Simulation summary

Calculations on the reaction Hf(MeCp)2Me(OMe) → C14H19HfO* + H* (by C-H scission; Hf(MeCp)2Me(OMe) = methoxo(methyl)bis(methylcyclopentadienyl)hafnium) at a full inhibitor layer of trimethoxy(propyl)silane (bound by Si(nPr)(OMe)3 → SiC6H15O3* + ½ H2; 1.9 per nm²) on Ru(0001) (clean surface) (1.57 nm² cell) with optB88-vdW//r²SCAN+rVV10 (remark: not checked against measurements; a product has no bond to the surface, and might desorb) yield a reaction energy (from the separated reactants to the adsorbed products) of 0.39 eV.